With r²SCAN+rVV10 with HSE06 band edges, we obtain for palladium in an interstitial position (Pd_i) in Ge4SeS3 (P-1) (ordered phase of the alloy, optimal growth conditions for incorporation, Pd chemical potential -0.94 eV relative to its elemental reference) (remark: a lower state may be missing; not checked against measurements) a defect formation energy of the +2 charge state for EF at the valence band edge of 0.78 eV, a defect formation energy of the +1 charge state for EF at the valence band edge of 1.04 eV, a defect formation energy of the 0 charge state for EF at the valence band edge of 1.33 eV and a defect formation energy at mid-gap of 1.33 eV.
Calculations on a substitutional palladium impurity at the zirconium site (PdZr) in PZT 50/50 (R3m) (under the most favourable growth conditions for the dopant, Δμ_Pd = -0.15 eV and Δμ_Zr = -9.04 eV relative to the elemental phases) with r²SCAN with HSE06 band edges (remark: not checked against measurements) yield a defect formation energy of the 0 charge state for EF at the valence band edge of 0.88 eV, a defect formation energy of the -1 charge state for EF at the valence band edge of 2.72 eV, a defect formation energy of the -2 charge state for EF at the valence band edge of 4.49 eV, a defect formation energy of the -3 charge state for EF at the valence band edge of 6.85 eV, a defect formation energy of the -4 charge state for EF at the valence band edge of 9.07 eV and a defect formation energy at mid-gap of 0.61 eV.
Calculations on silicon in an interstitial position (Si_i) in InAlP2 (P-4m2) (using elemental reference phases for the atomic chemical potentials) with HSE06 (remark: a lower state may be missing; the guest may have taken a host atom's site; not checked against measurements) yield a defect formation energy of the +4 charge state for EF at the valence band edge of 1.05 eV.
With r²SCAN+rVV10 with HSE06 band edges, we obtain for a substitutional bromine impurity at the selenium site (BrSe) in MgZnSe2 (P-4m2) (ordered alloy, at the chemical-potential limit that minimizes the defect formation energy, μ_Br = -1.92 eV and μ_Se = -1.66 eV referenced to the elements) (remark: not checked against measurements) a defect formation energy of the +1 charge state for EF at the valence band edge of -1.17 eV, a defect formation energy of the -1 charge state for EF at the valence band edge of 5.01 eV and a defect formation energy at mid-gap of 0.30 eV.
Calculations on interstitial C in MgZn3Se4 (P-43m) (an ordered alloy, in the growth that favours it most, with chemical potentials relative to the elements of 0 eV for C) with r²SCAN with HSE06 band edges (remark: a lower state may be missing; an unsure finite-size correction; not checked against measurements) yield a defect formation energy of the +4 charge state for EF at the valence band edge of 3.99 eV.
Calculations on a substitutional platinum impurity at the lead site (PtPb) in rock-salt lead(II) selenide (Fm-3m) (under the most favourable growth conditions for the dopant, Δμ_Pt = -0.2 eV and Δμ_Pb = -0.77 eV relative to the elemental phases) with r²SCAN+rVV10 with HSE06 band edges (remark: not checked against measurements) yield a defect formation energy of the 0 charge state for EF at the valence band edge of 1.78 eV and a defect formation energy at mid-gap of 1.78 eV.
With r²SCAN+rVV10 with HSE06 band edges, we obtain for Cd on Al's site in GaAlSb2 (P-4m2) (an ordered alloy, in the growth that favours it most, with chemical potentials relative to the elements of 0 eV for Cd and -0.32 eV for Al) (remark: not checked against measurements) a defect formation energy of the -1 charge state for EF at the valence band edge of 0.89 eV and a defect formation energy at mid-gap of 0.34 eV.
Calculations on a substitutional bismuth impurity at the magnesium site (BiMg) in rutile magnesium fluoride (under the most favourable growth conditions for the dopant, Δμ_Bi = 0 eV and Δμ_Mg = -4.55 eV relative to the elemental phases) with r²SCAN with HSE06 band edges (remark: an unsure finite-size correction; not checked against measurements) yield a defect formation energy of the +2 charge state for EF at the valence band edge of -3.99 eV and a defect formation energy of the -3 charge state for EF at the valence band edge of 29.54 eV.
With r²SCAN+rVV10 with HSE06 band edges, we obtain for a substitutional tin impurity at the antimony site (SnSb) in orthorhombic antimony triselenide (4c Wyckoff site, 5-fold coordinated by selenium at 2.84 Å on average, optimal growth conditions for incorporation, tin and antimony chemical potentials of -0.58 and -0.16 eV relative to the pure elements) (remark: not checked against measurements) a defect formation energy of the -1 charge state for EF at the valence band edge of 0.98 eV and a defect formation energy at mid-gap of 0.27 eV.
Calculations on a substitutional bromine impurity at the oxygen site (BrO) in rhombohedral LAO (R-3c) (under the most favourable growth conditions for the dopant, Δμ_Br = -2.8 eV and Δμ_O = -5.45 eV relative to the elemental phases) with r²SCAN with HSE06 band edges + a hydrogenic model with r²SCAN's band mass (remark: not converged with the cell's size; not checked against measurements) yield a defect formation energy of the 0 charge state for EF at the valence band edge of 6.84 eV.
Calculations on a substitutional bismuth impurity at the sulfur site (BiS) in stibnite (antimony sulfide) (4c Wyckoff site, 3 Sb neighbors at an average of 2.75 Å, chemical potentials referenced to the elemental phases (Δμi = 0)) with HSE06 (remark: an unsure finite-size correction; not checked against measurements) yield a defect formation energy of the +7 charge state for EF at the valence band edge of -1.87 eV.
Calculations on a substitutional chromium impurity at the boron site (CrB) in Al7BN8 (Cm) (ordered alloy, at the chemical-potential limit that minimizes the defect formation energy, μ_Cr = -0.72 eV and μ_B = -1.72 eV referenced to the elements) with r²SCAN with HSE06 band edges (remark: the host itself is unstable; the chemical potentials are unsure; not checked against measurements) yield a defect formation energy of the +2 charge state for EF at the valence band edge of -3.67 eV, a defect formation energy of the +1 charge state for EF at the valence band edge of -3.21 eV, a defect formation energy of the 0 charge state for EF at the valence band edge of -0.83 eV, a defect formation energy of the -1 charge state for EF at the valence band edge of 2.54 eV, a defect formation energy of the -2 charge state for EF at the valence band edge of 7.25 eV and a defect formation energy of the -3 charge state for EF at the valence band edge of 12.68 eV.
With r²SCAN+rVV10 with HSE06 band edges, we obtain for Sn on Ge's site in Ge4Se3S (P-1) (an ordered alloy, on the 2i site with 1 S + 2 Se neighbours at a mean 2.53 Å, in the growth that favours it most, with chemical potentials relative to the elements of -0.47 eV for Sn and 0 eV for Ge) (remark: not checked against measurements) a defect formation energy of the 0 charge state for EF at the valence band edge of -0.03 eV and a defect formation energy at mid-gap of -0.03 eV.
Calculations on a substitutional tungsten impurity at the zinc site (WZn) in MgZnO2 (Pmc21) (ordered alloy, at the chemical-potential limit that minimizes the defect formation energy, μ_W = -0.14 eV and μ_Zn = 0 eV referenced to the elements) with r²SCAN with HSE06 band edges (remark: the host itself is unstable; the chemical potentials are unsure; an unsure finite-size correction; not checked against measurements) yield a defect formation energy of the +4 charge state for EF at the valence band edge of -6.18 eV, a defect formation energy of the +3 charge state for EF at the valence band edge of -5.08 eV and a defect formation energy at mid-gap of 0.72 eV.
With r²SCAN with HSE06 band edges, we obtain for a substitutional lead impurity at the aluminum site (PbAl) in luzonite-type Ga3AlAs4 (ordered alloy, at the chemical-potential limit that minimizes the defect formation energy, μ_Pb = -0.18 eV and μ_Al = -1.24 eV referenced to the elements) (remark: not checked against measurements) a defect formation energy of the +1 charge state for EF at the valence band edge of 0.14 eV, a defect formation energy of the 0 charge state for EF at the valence band edge of 1.49 eV, a defect formation energy of the -1 charge state for EF at the valence band edge of 3.21 eV and a defect formation energy at mid-gap of 0.97 eV.
Calculations on a substitutional germanium impurity at the selenium site (GeSe) in monoclinic arsenic selenide (2-fold As-coordinated 4e site, d_avg = 2.43 Å, growth conditions minimizing the formation energy, μ_Ge = -0.44 eV and μ_Se = -0.23 eV with the elemental references set to zero) with r²SCAN+rVV10 with HSE06 band edges (remark: not checked against measurements) yield a defect formation energy of the +3 charge state for EF at the valence band edge of 1.06 eV.